| Compound | Symmetry | System | Functional | Result |
|---|---|---|---|---|
| TaNb2W8 | C2/m | - | DFT (r2SCAN) | V/N 16 Å3/atom |
| Zr6FeAs2 | P-62m | P substituting for As, 1 in 6 | DFT (r2SCAN) | average DOS within approximately ±0.4 eV of the Fermi level 0.865 states/eV per atom |
| TiCu3O4 | P2/m | - | r²SCAN+D3(BJ) | largest atomic spin magnetic moment 0.641 μ_B |
| BSF | P21/m | neutral F vacancy, 24-atom cell | r²SCAN+D3(BJ) | calculated largest gap near E_F 1.622 eV; calculated energy of the lowest unoccupied state relative to the highest occupied state 1.528 eV |
| CaCuBi | P4/nmm | - | DFT (r2SCAN) | formation enthalpy -0.5 eV/atom |
| Hf2ZrTaS8 | C2/m | nanosheet, 2 layers | rVV10 | cleavage energy E_cl 0.4 J/m2 |
| TiVO3 | R3c | Mg_V defect, 1 in 8 | DFT (r2SCAN) | unit-cell parameter a 5.041 angstrom; c-axis lattice parameter 13.99 angstrom; average distance from the dopant site to its 6 nearest neighbors 2.071 angstrom; volume change per atom -0.103 % |
| GeSSe | P2_1/c | - | rev-vdW-DF2 | formation enthalpy -0.3 eV/atom |